First-principles data

At the RPBE at r²SCAN's lattice level, the beryllium–boron complex (BeAl–BAl) in w-aluminum nitride (C1-symmetric defect with net charge -1) shows a ⟨d(B–N)⟩ over 2 N neighbors of the defect B of 1.645 Å and a ⟨d(Be–N)⟩ over 2 N neighbors of the defect Be of 1.792 Å.